Computed values

Calculations on F_O–Vac_Si in α-quartz SiO2 (charge -2, C1 symmetry, atom: the defect's F, with 1 Si as neighbours) with DFT-r2SCAN yield an Einstein frequency along the stiffest axis (all other atoms fixed) of 750 cm-1, an Einstein wavenumber along the intermediate principal axis (all other atoms fixed) of 226 cm-1 and a lowest principal Einstein frequency of the atom with the rest of the lattice held fixed of 221 cm-1. Calculations on the NbCl5* + H* -> NbCl4* + HCl* step on the Si-terminated NbSi2(10-12) slab with optB88-vdW//rev-vdW-DF2 (remark: the same calculation in rev-vdW-DF2 missed its lab check; a lower path, on which other bonds change too, may exist) yield an activation energy relative to the separately adsorbed reactants of 2.07 eV.